DFT results

When ordered Mg0.5Zn0.5O (space group R-3m, No. 166) (-0.5% biaxial strain in the (0001) plane) is calculated with rigid-ion Morse (force field), the elastic strain energy is 0.518 meV/atom and the avg. in-plane stress (+ = tension) is -1.845 GPa.
When wurtzite AlSb (space group P63mc) (+2% biaxial strain in the (10-10) plane, other dimensions held) is calculated with PBE, the elastic strain energy is 8.571 meV/atom and the avg. in-plane stress (+ = tension) is 2.209 GPa.
When RbCd4As3 (rubidium cadmium arsenide) (space group R-3m, No. 166) (-1% biaxial strain in the (0001) plane) is calculated with PET-OMat-S (machine-learned potential), the elastic strain energy is 1.325 meV/atom and the avg. in-plane stress (+ = tension) is -0.755 GPa.
We ran PBE+D3(BJ) on ZrSnS3Se (space group P3m1, No. 156) (-1.2% biaxial strain in the (0001) plane) and found that its elastic strain energy is 3.239 meV/atom and its avg. in-plane stress (+ = tension) is -1.862 GPa.
We ran r2SCAN on In4Ga3As7 (space group R3m) (-3% biaxial strain in the (0001) plane) and found that its elastic strain energy is 20.64 meV/atom and its avg. in-plane stress (+ = tension) is -4.436 GPa.
When InGa3Se3S (space group P3m1) (-2.4% biaxial strain in the (0001) plane) is calculated with SevenNet-l3i5+D3(BJ) (machine-learned potential), the elastic strain energy is 9.571 meV/atom and the avg. in-plane stress (+ = tension) is -2.604 GPa.
When ordered In0.4Ga0.6As (space group Imm2, No. 44) (-2.4% biaxial strain in the (001) plane, other dimensions held) is calculated with PET-OMAD-S (machine-learned potential), the elastic strain energy is 12.28 meV/atom and the avg. in-plane stress (+ = tension) is -3.505 GPa.
When Pb3S2Se (space group P-3m1, No. 164) (+1.6% biaxial strain in the (0001) plane, other dimensions held) is calculated with LDA, the elastic strain energy is 5.195 meV/atom and the avg. in-plane stress (+ = tension) is 2.046 GPa.
When TlGaBi2 intermetallic (space group P4/mmm, No. 123) (-1% biaxial strain in the (001) plane) is calculated with PET-OMAD-S (machine-learned potential), the elastic strain energy is 0.650 meV/atom and the avg. in-plane stress (+ = tension) is -0.371 GPa.
When MnFe2Co2Ni7 intermetallic (space group Pmmm, No. 47) (-2% biaxial strain in the (001) plane) is calculated with PET-OMat-S (machine-learned potential), the elastic strain energy is 6.252 meV/atom and the avg. in-plane stress (+ = tension) is -4.769 GPa.
We ran PBEsol on ordered Cd0.5Hg0.5Te (space group P-4m2, No. 115) (-2% uniaxial strain along [100]) and found that its elastic strain energy is 1.649 meV/atom and its σ (uniaxial, tension positive) is -0.775 GPa.
When wurtzite indium mononitride (-2.25% biaxial strain in the (10-10) plane) is calculated with WC, the elastic strain energy is 10.96 meV/atom and the avg. in-plane stress (+ = tension) is -4.895 GPa.